Relaxed structures from a DFT study of these cases:
- an O vacancy with added 2 H near the interface of orthorhombic Hf0.5Zr0.5O2(100) on amorphous SiO2
- an O vacancy near the interface of orthorhombic Hf0.5Zr0.5O2(100) on amorphous SiO2

They can include metastable forms and reference structures, such as a clean host or a free molecule. Learned potentials proposed many of the starting structures, and made any amorphous part.

A periodic cell (H2Hf25O173Si37Zr25, charge +4), relaxed in r2SCAN:
262
Lattice="11.3069 0 0 0.0483 11.343 0 0 0 25.8547" pbc="T T T"
O 11.175 10.21 0.04
O 2.829 5.941 0.146
O 6.728 0.966 0.177
O 4.921 7.595 0.195
O 7.24 8.751 0.246
O 9.293 1.77 0.28
O 0.298 6.675 0.305
O 2.434 10.849 0.368
O 4.843 3.99 0.454
Zr 2.444 1.752 0.911
Zr 9.112 4.004 0.903
Hf 1.062 4.864 0.884
Hf 3.53 9.211 1.007
Zr 11.281 8.514 1.138
Zr 4.629 5.774 1.211
Zr 6.833 10.593 1.265
Hf 10.469 0.515 1.425
Hf 5.927 2.661 1.365
Hf 8.217 7.295 1.357
O 4.266 1.467 1.788
O 10.918 3.578 1.822
O 8.804 10.626 1.756
O 6.576 6.079 1.85
O 1.839 8.359 1.887
O 7.715 3.211 2.445
O 5.338 10.002 2.434
O 0.946 0.978 2.475
O 2.05 3.31 2.451
O 9.913 7.813 2.52
O 8.9 5.495 2.555
O 4.167 7.833 2.622
O 3.296 5.484 2.672
O 11.035 10.125 2.715
O 6.519 0.916 2.779
O 0.736 6.004 2.925
O 7.489 8.567 2.962
O 9.803 1.511 3.135
O 5.332 3.829 3.083
O 3.02 10.615 3.061
Zr 4.607 0.411 3.594
Zr 0.29 2.734 3.584
Zr 7.062 4.99 3.606
Zr 2.433 7.221 3.552
Zr 9.256 9.575 3.678
Hf 10.314 6.177 3.938
Hf 5.637 8.497 3.925
Hf 7.979 1.713 4.023
Hf 3.457 3.951 3.986
Hf 1.268 10.767 3.969
O 3.496 1.859 4.491
O 10.351 4.121 4.523
O 5.83 6.43 4.462
O 1.261 8.667 4.508
O 8.153 11.004 4.579
O 9.602 7.957 5.008
O 0.516 1.156 5.061
O 7.334 3.446 5.112
O 2.779 5.703 5.116
O 5.072 10.248 5.063
O 1.69 3.441 5.24
O 8.477 5.71 5.169
O 3.943 7.996 5.251
O 6.217 1.195 5.385
O 10.737 10.227 5.371
O 6.987 8.725 5.646
O 0.185 6.391 5.713
O 9.205 1.899 5.838
O 4.694 4.123 5.756
O 2.463 10.975 5.762
Zr 4.614 6.237 6.211
Zr 0.114 8.444 6.23
Zr 2.333 1.688 6.274
Zr 9.146 3.984 6.25
Zr 6.87 10.776 6.253
Hf 8.161 7.31 6.481
Hf 10.41 0.479 6.584
Hf 1.428 5.03 6.598
Hf 3.673 9.597 6.587
Hf 5.909 2.78 6.672
O 6.465 6.092 7.078
O 4.177 1.615 7.226
O 10.984 3.87 7.199
O 1.929 8.505 7.158
O 8.628 10.758 7.281
O 9.882 7.921 7.614
O 0.819 1.086 7.664
O 3.195 5.586 7.698
O 5.436 10.147 7.733
O 7.7 3.335 7.822
O 8.851 5.609 7.784
O 4.319 7.896 7.829
O 2.074 3.343 7.923
O 6.528 1.089 8.115
O 10.91 10.283 8.147
O 7.486 8.342 8.238
O 0.807 6.203 8.324
O 3.082 10.705 8.44
O 9.738 1.662 8.546
O 5.327 3.884 8.452
Zr 2.545 7.385 8.837
Zr 0.3 2.899 8.923
Zr 7.01 5.178 8.853
Zr 9.012 9.586 8.922
Zr 4.715 0.548 8.978
H 9.996 0.865 9.027
Hf 10.269 6.345 9.088
Hf 5.691 8.599 9.217
Hf 3.526 4.045 9.274
Hf 1.225 10.767 9.269
Hf 7.785 1.964 9.512
O 5.703 6.524 9.678
O 1.309 8.722 9.727
O 10.335 4.293 9.828
O 3.57 1.985 9.905
O 0.543 1.226 10.205
O 9.794 8.099 10.166
O 8.537 0.027 10.286
O 2.772 5.796 10.26
O 8.461 5.983 10.349
O 7.26 3.728 10.53
O 3.956 8.146 10.508
O 7.428 9.137 10.549
O 5.25 10.32 10.456
O 1.671 3.51 10.576
O 6.2 1.341 10.732
O 11.081 10.332 10.897
O 0.058 6.435 11.024
O 4.63 4.29 11.127
O 2.542 11.026 11.131
O 9.133 2.289 11.294
Zr 2.384 1.637 11.53
Zr 9.08 4.344 11.53
Zr 4.511 6.387 11.463
Zr 0.264 8.469 11.523
Hf 10.238 0.651 11.642
Hf 8.357 7.636 11.646
Hf 1.352 5.158 11.735
Zr 6.79 10.843 11.686
O 6.481 6.701 12.079
Hf 3.534 9.583 12.246
Hf 5.885 3.118 12.305
O 1.989 8.354 12.335
O 10.967 4.005 12.502
O 0.523 1.495 12.748
O 3.969 1.563 12.815
O 2.9 6.004 12.829
O 9.818 8.527 12.762
O 8.94 6.02 12.97
O 7.196 8.885 13.05
O 5.199 10.629 13.111
O 4.647 7.915 13.178
O 9.471 11.052 13.171
O 6.453 1.36 13.292
O 1.989 3.524 13.29
O 7.42 4.146 13.25
Si 6.218 7.657 13.433
Si 0.419 2.943 13.462
O 0.704 6.108 13.727
Si 5.022 0.756 13.827
O 4.67 3.874 13.767
Si 9.919 9.684 13.944
O 2.755 10.23 13.995
Si 7.91 5.462 14.15
H 11.197 6.033 14.238
O 0.22 9.525 14.201
Si 2.243 6.429 14.298
Si 3.234 3.827 14.48
O 6.784 6.612 14.55
O 11.09 2.895 14.88
Si 1.726 9.39 14.902
O 2.25 7.835 14.999
O 2.795 5.219 15.205
O 8.964 9.458 15.197
O 4.784 0.919 15.412
O 2.89 2.607 15.473
O 8.731 5.163 15.492
O 0.164 0.449 15.924
Si 10.963 1.943 16.192
Si 4.088 2.036 16.42
O 9.394 1.866 16.509
O 9.68 7.391 16.538
O 1.587 9.766 16.463
O 5.002 3.37 16.639
Si 9.151 8.917 16.727
Si 9.405 5.828 16.844
O 10.773 5.023 17.128
Si 0.405 10.665 17.101
O 0.516 2.672 17.333
O 10.343 9.819 17.345
O 7.442 3.24 17.423
O 7.739 9.011 17.52
O 3.619 1.504 17.867
Si 8.639 2.286 17.881
Si 5.985 3.713 17.894
Si 11.077 3.819 18.201
O 8.561 5.675 18.173
O 6.037 5.272 18.342
O 0.734 0.062 18.476
O 8.095 0.957 18.592
O 9.713 3.13 18.769
Si 7.028 8.894 19.01
O 5.526 2.756 19.103
Si 7.326 5.867 19.18
O 5.403 8.962 19.182
Si 4.204 1.864 19.372
O 0.731 4.284 19.368
O 7.364 7.421 19.565
O 1.252 6.871 19.673
Si 8.404 0.122 19.945
O 7.665 10.063 19.913
Si 0.262 10.934 19.949
O 0.52 9.355 19.957
O 4.633 0.504 20.098
O 10.013 11.208 20.084
O 3.259 2.668 20.425
Si 1.185 5.42 20.39
O 3.016 8.719 20.425
O 7.51 5.007 20.525
Si 1.48 8.223 20.541
Si 4.62 8.737 20.608
O 2.652 5.127 20.968
O 0.963 0.376 21.124
O 7.975 1.033 21.181
O 5.093 4.335 21.25
O 5.104 7.378 21.352
Si 3.57 3.91 21.456
O 0.163 5.482 21.646
Si 4.662 0.115 21.68
O 5.043 9.891 21.667
Si 6.583 4.586 21.785
O 0.961 7.942 22.062
O 3.247 0.367 22.366
Si 7.213 1.642 22.43
O 7.183 3.246 22.426
Si 1.675 0.588 22.539
O 5.734 1.003 22.499
Si 0.392 6.6 22.793
O 6.478 5.765 22.892
Si 5.419 6.989 22.887
O 1.386 2.063 23.15
O 3.364 3.648 23.051
O 4.057 6.631 23.675
O 10.341 6.695 23.66
O 6.12 8.215 23.713
O 1.213 10.855 23.663
O 8.061 1.273 23.775
O 1.554 6.194 23.835
Si 2.507 2.778 24.104
Si 2.773 6.885 24.642
O 3.317 1.665 24.951
Si 10.155 6.351 25.234
O 2.599 8.409 25.178
Si 5.862 8.628 25.224
Si 1.128 11.035 25.242
Si 7.916 1.79 25.266
O 1.867 3.498 25.474
O 10.662 4.69 25.49
O 7.423 3.293 25.653
O 5.193 10.044 25.657
O 0.591 1.156 25.799
O 8.62 5.798 25.802
O 9.656 7.903 25.833

A periodic cell (H2Hf25O173Si37Zr25, charge +3, net moment 1 μB), relaxed in r2SCAN:
262
Lattice="11.3069 0 0 0.0483 11.343 0 0 0 25.8547" pbc="T T T"
O 11.181 10.209 0.036
O 6.733 0.97 0.18
O 2.841 5.942 0.152
O 4.928 7.594 0.205
O 7.247 8.756 0.246
O 9.3 1.778 0.279
O 0.311 6.684 0.31
O 4.852 4 0.445
O 2.437 10.851 0.37
Zr 2.441 1.755 0.927
Zr 9.117 4.012 0.915
Hf 1.071 4.877 0.91
Hf 3.537 9.22 1.029
Zr 11.287 8.522 1.15
Zr 4.636 5.773 1.232
Zr 6.84 10.597 1.275
Hf 10.472 0.521 1.429
Hf 5.926 2.669 1.367
Hf 8.222 7.301 1.367
O 4.267 1.476 1.788
O 10.923 3.582 1.826
O 8.809 10.635 1.753
O 6.585 6.086 1.85
O 1.846 8.362 1.89
O 7.715 3.215 2.442
O 5.338 10.001 2.434
O 0.951 0.983 2.471
O 2.05 3.312 2.456
O 9.917 7.819 2.527
O 8.905 5.502 2.559
O 4.168 7.834 2.632
O 3.279 5.486 2.669
O 11.039 10.133 2.711
O 6.514 0.922 2.779
O 0.734 6.011 2.925
O 7.492 8.579 2.958
O 3.024 10.618 3.049
O 9.806 1.517 3.131
O 5.328 3.855 3.066
Zr 4.611 0.412 3.605
Zr 0.291 2.738 3.598
Zr 7.068 4.996 3.616
Zr 2.436 7.229 3.571
Zr 9.263 9.582 3.689
Hf 5.642 8.502 3.937
Hf 7.979 1.715 4.028
Hf 3.458 3.96 3.997
Hf 10.32 6.188 3.955
Hf 1.273 10.77 3.974
O 3.508 1.868 4.487
O 10.357 4.131 4.524
O 5.836 6.436 4.458
O 1.259 8.675 4.507
O 8.149 11.007 4.569
O 9.602 7.968 5.013
O 0.521 1.159 5.053
O 7.334 3.45 5.103
O 2.782 5.708 5.114
O 5.075 10.254 5.066
O 1.698 3.442 5.241
O 8.482 5.715 5.172
O 3.95 8.001 5.256
O 6.227 1.196 5.387
O 10.743 10.236 5.353
O 6.989 8.73 5.641
O 4.702 4.131 5.748
O 0.195 6.407 5.711
O 9.211 1.903 5.82
O 2.473 10.977 5.752
Zr 4.616 6.247 6.225
Zr 2.351 1.688 6.289
Zr 9.138 3.984 6.26
Zr 0.113 8.47 6.254
Zr 6.876 10.781 6.272
Hf 8.158 7.316 6.49
Hf 10.413 0.483 6.584
Hf 1.426 5.035 6.601
Hf 3.68 9.605 6.609
Hf 5.895 2.775 6.681
O 6.468 6.099 7.072
O 1.944 8.496 7.148
O 4.179 1.626 7.229
O 10.982 3.877 7.188
O 8.652 10.751 7.251
O 9.884 7.9 7.605
O 0.827 1.08 7.653
O 3.2 5.581 7.687
O 5.442 10.152 7.74
O 7.685 3.336 7.811
O 8.847 5.604 7.785
O 4.334 7.901 7.839
O 2.064 3.342 7.919
O 6.532 1.078 8.112
O 10.942 10.238 8.097
O 7.484 8.368 8.227
O 0.815 6.203 8.315
O 5.324 3.89 8.45
O 3.079 10.707 8.43
O 9.74 1.685 8.493
Zr 2.563 7.375 8.837
Zr 0.29 2.887 8.918
Zr 7.009 5.182 8.856
Zr 9.018 9.58 8.926
Zr 4.749 0.523 9.047
H 9.92 0.891 9.019
Hf 10.279 6.344 9.085
Hf 3.524 4.014 9.278
Hf 5.703 8.634 9.259
Hf 1.228 10.753 9.258
Hf 7.769 1.957 9.515
O 5.721 6.534 9.681
O 1.319 8.707 9.712
O 10.347 4.297 9.818
O 3.551 1.966 9.909
O 8.623 0.024 10.154
O 0.508 1.206 10.188
O 2.774 5.772 10.243
O 9.815 8.094 10.158
O 8.473 5.982 10.34
O 7.265 3.747 10.521
O 3.959 8.125 10.508
O 5.208 10.33 10.452
O 1.655 3.486 10.568
O 7.455 9.112 10.567
O 6.184 1.399 10.734
O 11.095 10.311 10.902
O 0.072 6.427 11.009
O 4.628 4.274 11.115
O 2.522 11 11.104
O 9.138 2.294 11.254
Zr 2.342 1.597 11.525
Zr 9.079 4.34 11.516
Zr 4.522 6.364 11.454
Zr 0.299 8.459 11.523
Hf 10.174 0.614 11.603
Hf 8.363 7.62 11.641
Hf 1.347 5.135 11.716
Zr 6.896 10.829 11.857
O 6.492 6.639 12.083
Hf 3.611 9.595 12.201
Hf 5.903 3.084 12.272
O 2.027 8.378 12.322
O 10.951 3.999 12.497
O 0.46 1.477 12.741
O 3.866 1.49 12.849
O 2.889 5.995 12.801
O 9.853 8.456 12.774
O 8.941 5.987 12.978
O 7.248 8.783 13.115
O 9.335 10.96 13.089
O 7.444 4.09 13.245
O 4.663 7.875 13.174
O 5.199 10.605 13.188
O 1.958 3.51 13.284
O 6.367 1.391 13.353
Si 6.227 7.584 13.442
Si 0.389 2.927 13.45
O 4.642 3.834 13.737
O 0.695 6.114 13.69
Si 4.95 0.74 13.861
Si 9.896 9.652 13.908
O 2.765 10.244 13.956
Si 7.914 5.409 14.144
H 11.169 6.07 14.175
O 0.209 9.588 14.151
Si 2.233 6.44 14.261
Si 3.212 3.825 14.455
O 6.759 6.519 14.561
Si 1.724 9.412 14.84
O 11.081 2.896 14.883
O 2.216 7.845 14.965
O 2.788 5.232 15.171
O 8.987 9.466 15.202
O 4.719 0.916 15.453
O 2.853 2.64 15.49
O 8.745 5.131 15.492
O 0.138 0.457 15.932
Si 10.947 1.952 16.195
Si 4.047 2.058 16.432
O 1.587 9.779 16.41
O 9.377 1.883 16.519
O 9.677 7.382 16.525
O 4.98 3.381 16.65
Si 9.167 8.913 16.723
Si 9.403 5.82 16.834
O 10.772 5.029 17.148
Si 0.416 10.659 17.084
O 0.496 2.669 17.35
O 7.423 3.253 17.434
O 10.363 9.801 17.354
O 7.756 9.014 17.523
O 3.578 1.543 17.889
Si 8.621 2.301 17.888
Si 5.963 3.726 17.897
Si 11.066 3.821 18.216
O 8.547 5.681 18.159
O 6.021 5.286 18.346
O 0.773 0.035 18.465
O 8.072 0.975 18.604
O 9.695 3.142 18.782
Si 7.043 8.899 19.009
O 5.507 2.776 19.115
Si 7.319 5.873 19.173
O 5.417 8.973 19.185
Si 4.185 1.883 19.382
O 0.722 4.283 19.384
O 7.37 7.425 19.567
O 1.249 6.875 19.68
Si 8.415 0.131 19.943
O 7.687 10.064 19.915
Si 0.28 10.939 19.939
O 0.516 9.358 19.984
O 10.031 11.237 20.043
O 4.622 0.516 20.095
Si 1.183 5.424 20.399
O 3.024 8.719 20.419
O 3.251 2.677 20.454
O 7.505 5.011 20.517
Si 1.487 8.226 20.55
Si 4.628 8.745 20.609
O 2.653 5.137 20.974
O 0.968 0.387 21.121
O 7.999 1.022 21.198
O 5.089 4.345 21.269
O 5.112 7.39 21.357
Si 3.567 3.922 21.478
Si 4.661 0.127 21.676
O 0.166 5.489 21.658
O 5.046 9.903 21.663
Si 6.587 4.594 21.784
O 0.979 7.942 22.073
O 3.248 0.376 22.367
Si 7.222 1.646 22.432
O 7.194 3.25 22.413
Si 1.676 0.599 22.542
O 5.74 1.016 22.487
Si 0.405 6.604 22.809
O 6.492 5.776 22.888
Si 5.427 6.996 22.894
O 1.387 2.075 23.15
O 3.357 3.664 23.07
O 4.066 6.631 23.675
O 10.354 6.704 23.671
O 6.122 8.223 23.72
O 1.215 10.865 23.661
O 8.06 1.282 23.78
O 1.57 6.196 23.842
Si 2.501 2.786 24.121
Si 2.787 6.889 24.654
O 3.312 1.666 24.955
Si 10.166 6.357 25.248
O 2.615 8.414 25.18
Si 5.865 8.63 25.236
Si 1.132 11.038 25.245
Si 7.92 1.798 25.274
O 1.866 3.503 25.49
O 10.673 4.7 25.502
O 7.428 3.301 25.653
O 5.197 10.047 25.663
O 0.593 1.159 25.796
O 8.627 5.803 25.806
O 9.664 7.908 25.842

A periodic cell (H2Hf25O173Si37Zr25, charge +2), relaxed in r2SCAN:
262
Lattice="11.3069 0 0 0.0483 11.343 0 0 0 25.8547" pbc="T T T"
O 9.675 7.983 -0.002
O 11.177 10.274 0.034
O 2.86 6.005 0.144
O 6.726 1.064 0.151
O 4.931 7.653 0.212
O 9.297 1.87 0.28
O 0.325 6.764 0.314
O 7.252 8.829 0.26
O 4.862 4.098 0.411
O 2.438 10.916 0.365
Zr 2.43 1.833 0.93
Zr 9.11 4.106 0.928
Hf 1.083 4.954 0.907
Hf 3.543 9.285 1.026
Zr 11.29 8.597 1.168
Zr 4.637 5.841 1.261
Zr 6.829 10.69 1.253
Hf 10.464 0.601 1.423
Hf 5.915 2.765 1.351
Hf 8.228 7.387 1.39
O 8.794 10.721 1.746
O 4.26 1.575 1.775
O 10.915 3.681 1.822
O 6.585 6.186 1.856
O 1.854 8.44 1.887
O 7.693 3.312 2.429
O 2.037 3.406 2.435
O 5.332 10.081 2.408
O 0.937 1.081 2.46
O 8.894 5.599 2.587
O 4.166 7.916 2.649
O 9.916 7.914 2.553
O 6.499 1.01 2.745
O 3.23 5.585 2.664
O 11.039 10.222 2.686
O 0.712 6.114 2.949
O 5.298 3.998 3.023
O 7.491 8.648 2.983
O 3.015 10.718 3.034
O 9.79 1.607 3.113
Zr 4.606 0.496 3.598
Zr 0.269 2.844 3.595
Zr 7.058 5.103 3.634
Zr 2.424 7.321 3.598
Zr 9.265 9.683 3.702
Hf 5.648 8.581 3.946
Hf 7.956 1.806 4.008
Hf 3.433 4.074 4
Hf 10.309 6.29 4
Hf 1.259 10.875 3.965
O 3.498 1.976 4.457
O 10.333 4.227 4.522
O 5.824 6.519 4.483
O 1.25 8.784 4.512
O 8.107 11.091 4.549
O 0.514 1.27 5.037
O 5.076 10.329 5.035
O 7.308 3.548 5.07
O 2.763 5.806 5.136
O 9.579 8.08 5.064
O 1.676 3.551 5.22
O 8.472 5.821 5.235
O 6.188 1.292 5.343
O 3.946 8.075 5.263
O 10.708 10.368 5.276
O 4.687 4.24 5.73
O 0.179 6.507 5.737
O 6.966 8.799 5.692
O 2.476 11.068 5.724
O 9.171 2.004 5.773
Zr 2.334 1.793 6.239
Zr 9.12 4.074 6.282
Zr 4.592 6.335 6.267
Zr 0.088 8.616 6.255
Zr 6.854 10.883 6.279
Hf 10.362 0.603 6.583
Hf 1.375 5.124 6.646
Hf 8.129 7.419 6.58
Hf 3.662 9.667 6.597
Hf 5.878 2.881 6.65
O 6.451 6.213 7.129
O 4.162 1.718 7.178
O 10.964 3.949 7.184
O 1.936 8.554 7.151
O 8.672 10.841 7.225
O 0.831 1.109 7.603
O 7.633 3.437 7.736
O 3.152 5.646 7.723
O 9.893 7.967 7.67
O 5.404 10.233 7.673
O 11.036 10.209 7.84
O 2.046 3.357 7.896
O 8.817 5.671 7.885
O 4.301 7.967 7.865
O 6.549 1.141 8.007
O 7.528 8.566 8.344
O 9.758 1.746 8.442
O 5.251 3.946 8.447
O 0.756 6.243 8.366
O 3.072 10.811 8.39
Zr 0.246 2.76 8.841
Zr 4.724 0.67 8.934
Zr 6.963 5.22 8.921
Zr 2.523 7.425 8.876
Zr 9.22 9.745 8.897
Hf 1.232 10.781 9.147
Hf 10.216 6.48 9.175
Hf 3.429 4.07 9.337
Hf 5.708 8.714 9.273
Hf 7.928 1.957 9.354
O 5.739 6.631 9.707
O 1.208 8.749 9.663
O 10.314 4.299 9.872
O 3.476 1.996 9.978
O 0.581 1.157 10.145
O 8.342 0.026 10.156
O 2.758 5.844 10.304
O 9.616 8.163 10.255
O 5.168 10.486 10.266
O 7.369 3.684 10.447
O 10.723 10.359 10.379
H 11.088 4.225 10.469
O 8.443 5.974 10.452
O 3.911 8.223 10.54
O 6.134 1.483 10.618
O 1.499 3.602 10.587
O 7.084 9.044 10.928
O 11.324 6.525 11.024
O 4.683 4.315 11.059
O 2.267 10.84 11.147
Zr 2.182 1.552 11.522
Zr 4.491 6.437 11.461
Zr 0.15 8.653 11.46
Hf 10.073 0.472 11.601
Zr 6.658 11.026 11.622
Zr 8.953 4.337 11.675
Hf 8.247 7.607 11.847
Hf 1.328 5.36 11.935
Hf 5.894 3.07 12.15
O 6.414 6.465 12.186
O 1.848 8.192 12.289
Hf 3.362 9.499 12.334
O 10.878 4.083 12.498
O 0.274 1.555 12.585
O 8.477 11.247 12.743
O 3.098 5.856 12.921
O 9.907 8.224 12.895
O 3.488 1.054 12.965
O 10.948 10.402 12.956
O 8.762 5.892 13.099
O 5.165 10.438 13.076
O 6.104 1.284 13.156
O 4.631 7.842 13.172
O 1.904 3.354 13.262
O 7.411 3.914 13.276
Si 0.283 2.945 13.397
O 7.3 8.41 13.521
O 4.545 3.451 13.606
Si 6.117 7.357 13.59
H 8.45 11.134 13.705
Si 4.788 0.541 13.806
O 0.859 5.918 13.828
Si 10.38 9.308 14.037
Si 7.768 5.252 14.241
O 2.707 9.896 14.173
Si 3.169 3.539 14.418
Si 2.336 6.168 14.406
O 6.457 6.155 14.662
O 11.031 2.734 14.841
O 0.346 8.736 14.811
O 9.219 9.666 15.112
O 2.909 4.904 15.238
Si 1.904 8.975 15.222
O 2.594 7.5 15.253
O 4.756 0.687 15.423
O 2.854 2.352 15.469
O 8.637 5.018 15.562
O 0.354 0.326 15.947
Si 11.063 1.806 16.174
Si 4.087 1.846 16.394
O 9.496 7.396 16.428
O 9.505 1.615 16.55
O 5.045 3.164 16.547
Si 9.197 8.986 16.631
O 1.786 9.614 16.715
Si 9.407 5.814 16.77
O 10.81 5.053 17.041
Si 0.535 10.553 17.149
O 0.556 2.674 17.271
O 7.488 3.072 17.32
O 7.769 9.189 17.405
O 10.445 9.723 17.369
Si 8.707 2.178 17.841
Si 6.035 3.585 17.768
O 3.652 1.404 17.89
Si 11.096 3.838 18.103
O 6.111 5.161 18.154
O 8.66 5.609 18.165
O 0.757 0.061 18.494
O 8.127 0.92 18.649
O 9.749 3.107 18.674
Si 7.057 8.941 18.886
Si 7.333 5.83 19.03
O 5.554 2.741 19.055
O 5.446 9.085 19.171
O 0.686 4.339 19.317
O 7.293 7.407 19.276
Si 4.24 1.849 19.362
O 1.287 6.91 19.673
O 7.784 9.969 19.895
Si 8.447 0.068 19.981
O 0.583 9.39 20.007
Si 0.309 10.964 19.976
O 4.696 0.531 20.147
O 10.063 11.231 20.156
O 3.283 2.667 20.398
O 7.467 5.089 20.449
Si 1.166 5.447 20.36
O 3.086 8.738 20.43
Si 1.548 8.247 20.556
Si 4.692 8.803 20.607
O 2.627 5.112 20.931
O 1.014 0.439 21.125
O 7.943 0.919 21.23
O 5.079 4.37 21.197
O 5.205 7.444 21.335
Si 3.567 3.919 21.427
O 0.168 5.533 21.639
Si 4.692 0.158 21.73
Si 6.575 4.625 21.711
O 5.086 9.935 21.704
O 1.036 7.963 22.076
O 7.212 3.269 22.287
O 3.267 0.4 22.395
Si 7.226 1.671 22.426
Si 1.697 0.645 22.556
O 5.737 1.064 22.565
Si 0.43 6.635 22.804
O 6.48 5.768 22.858
Si 5.459 7.027 22.881
O 3.383 3.682 23.029
O 1.402 2.126 23.147
O 4.072 6.703 23.639
O 10.382 6.771 23.671
O 6.174 8.222 23.739
O 1.213 10.917 23.666
O 8.094 1.389 23.774
O 1.59 6.22 23.842
Si 2.517 2.848 24.113
Si 2.805 6.944 24.643
O 3.319 1.736 24.96
O 2.63 8.47 25.165
Si 5.879 8.675 25.238
Si 1.13 11.1 25.249
Si 7.924 1.895 25.268
Si 10.179 6.437 25.254
O 1.87 3.578 25.471
O 10.675 4.782 25.503
O 7.432 3.397 25.64
O 5.205 10.101 25.628
O 0.59 1.226 25.786
O 8.634 5.891 25.818
